First-principles data

CaY3Au2 (Pmc21) | r2SCAN meta-GGA | ħω_p 2.13 eV | RMS Fermi velocity 2.32 ×10⁵ m/s | ρ·λ 27.1 ×10⁻¹⁶ Ω m² | ħω_p,min 1.29 eV | max. plasma freq. 3.04 eV | ρλ product along the best axis 13.9 ×10⁻¹⁶ Ω m²
Mn(OH)F (R3m, #160) | HSE06 hybrid DFT | theoretical smallest direct gap 4.04 eV
BaCaSe2 (P63/mmc) | r2SCAN+rVV10 | energy above the convex hull 59 meV/atom | cohesive energy E$_c$ 4.77 eV per atom | crystallographic density D$_x$ 4.58 g/cm^3
Ra₃AsBr₃ (Pm3̄m, No. 221) | r2SCAN+rVV10 | E(VB) − E(VB−1) 0.00 eV
Sr$_2$(PO$_4$)I (P2$_1$/c, #14) | r2SCAN meta-GGA | mean Bader effective charge Q$_B$ of Sr 1.66 e | mean Bader effective charge Q$_B$ of P 3.86 e | mean Bader effective charge Q$_B$ of O -1.59 e | mean Bader effective charge Q$_B$ of I -0.80 e
NiPdPt$_2$O$_6$ (Cmmm, #65) | r2SCAN+U | elastic stiffness constant C$_{11}$ 359 GPa | elastic stiffness constant C$_{12}$ 154 GPa | elastic stiffness constant C$_{13}$ 123 GPa | elastic stiffness constant C$_{22}$ 368 GPa | elastic stiffness constant C$_{23}$ 155 GPa | elastic stiffness constant C$_{33}$ 373 GPa
Ti$_3$NbC (C2/m, #12) | r2SCAN meta-GGA | minimum Ti–C interatomic distance 2.10 Å | closest Nb–Nb contact distance 2.60 Å
PtAs (P$\bar{3}$m1, #164) | r2SCAN meta-GGA | width of the hyperbolic region 0.00 eV | interband ε$_2$ averaged over 800–2500 nm 25
AuZnGe (F$\bar{4}$3m, #216) | r2SCAN meta-GGA | reflectance at 450 nm 61 % | reflectance at 550 nm 47 % | reflectance at 633 nm 49 % | reflectance at 650 nm 51 %
EuAsO$_2$Br (P2$_1$/m, #11) | r2SCAN shifted to the HSE06 gap | long-wavelength refractive index 2.01 | electronic dielectric constant 4.03 | refractive index at a wavelength of 589 nm 2.16 | long-wavelength Δn 0.147 | Δn at 589 nm 0.213 | direct optical absorption onset E$_{onset}$ at 1 μm⁻¹ 2.45 eV
Mg2Rh4InGe (P4/mmm) | r2SCAN meta-GGA | real part of the relative permittivity at 633 nm 1.4 | imaginary dielectric function ε$_2$(633 nm) 19
Sr$_2$Ag$_4$In$_5$ (Immm, #71) | r2SCAN meta-GGA | reflectance at 450 nm 67 % | reflectance at 550 nm 70 % | reflectance at 633 nm 69 % | reflectance at 650 nm 70 %